formula & case & theory & remark & core-level W 4f7/2 binding energy (from the Fermi level, calibrated to one measured line) [eV] & core-level W 4f7/2 binding-energy shift (relative to the substrate's own line) [eV] \\
\hline
bare W(110) slab & surface W atom (bonded to 10 W, and to O of the adsorbate; 0.1 Å above the adsorbate-free surface's top heavy atom; one of 3 alike) beside intact adsorbed EtCOOH, surface concentration Γ = 0.88 nm⁻² & PBEsol ΔSCF on r²SCAN+rVV10 geometries & its lab check passed, but had no case like this & 31.40 & 0.01 \\